Task: estimate the scalar-relativistic MP2 result for a free pair of neutral potassium and iridium atoms (lowest potential curve found, separated-atom asymptote set to zero) (remark: not checked against measurements; lacks spin-orbit coupling, which matters here; far from CCSD(T), as second order isn't enough).
Answer: energy relative to the separated atoms at R = 1.5 Å 11.27 eV and energy relative to the separated atoms at R = 1.6 Å 6.076 eV

Task: estimate the r2SCAN meta-GGA result for substitutional Mn on the Ru site at the Σ3 (112)[1-10] symmetric tilt grain boundary of CsCl-type RuAl (optimal segregation site, A = 0.87 nm² per solute atom) (remark: the host has moments that may be an artifact).
Answer: shortest Mn-Ru distance from the solute 2.53 Å, shortest Mn-Al distance from the solute 2.60 Å, Bader charge of the Mn solute 0.25 e, local magnetic moment of the Mn solute from Hirshfeld analysis 3.45 μ_B and V_Vor(Mn solute) 14.1 Å^3

Q: What does transition-state theory on rev-vdW-DF2//r²SCAN+rVV10 give for the etch step (*Si)2(*SiCl)Si• + IF5(g) → (*Si)2(*SiCl)SiF + IF4(g) (the dangling bond taking F from IF5) on Si(100)-(2×1), with one Cl on each dimer atom (1.18 nm² cell) (remark: r2SCAN+rVV10 missed its lab check on barriers; semilocal DFT tends to lower or remove radicals' barriers)?
A: The log10 of the rate in s⁻¹ at which a free site reacts over the barrier with the gas at 1 Torr, 600 °C is 4.2.

Task: estimate the r2SCAN meta-GGA result for vacant O site near the boundary between non-crystalline HfO2 and non-crystalline Al2O3 (0.9 Å into the amorphous Al2O3 from interface 1, total charge +2, reaction: H in the O vacancy + H on a nearby anion → the vacancy + H2) (remark: one path at one site in one model; the reactants have a lower arrangement; only H's modes are counted, with one too many at the saddle; not checked against measurements).
Answer: zero-point vibrational energy (ZPVE) correction to the forward barrier height, with H 0.005 eV, zero-point energy correction to the forward activation energy, with deuterium 0.003 eV, change in reverse barrier height due to zero-point energy, H case 0.053 eV, zero-point energy correction to the reverse barrier for deuterium 0.037 eV, zero-point energy correction to the reaction energy, with hydrogen -0.048 eV and ZPE correction to the reaction energy (D) -0.034 eV